Crystal	Space group	Functional	Result
Ac4FeAl3O12	No. 166	r²SCAN+U	maximum on-site magnetic moment 3.92 μB; magnetisation μ0M 0.00 T; energy of the lowest non-ferromagnetic order relative to the ferromagnetic state -170 meV per magnetic atom
Fe12GeSi8Te3	No. 99	r²SCAN	maximum on-site magnetic moment 2.20 μB; magnetisation μ0M 0.00 T; magnitude of the spin polarisation P at the Fermi energy 0.00 %; energy of the lowest non-ferromagnetic order relative to the ferromagnetic state -93 meV per magnetic atom
Mn3GeAs2	No. 194	r²SCAN	maximum on-site magnetic moment 3.73 μB; magnetisation μ0M 1.18 T; magnitude of the spin polarisation P at the Fermi energy 20 %; energy of the lowest non-ferromagnetic order relative to the ferromagnetic state 12 meV per magnetic atom
NaCd3O4	No. 65	r²SCAN	maximum on-site magnetic moment 0.31 μB; magnetisation μ0M 0.11 T; magnitude of the spin polarisation P at the Fermi energy 94 %; energy of the lowest non-ferromagnetic order relative to the ferromagnetic state 6 meV per magnetic atom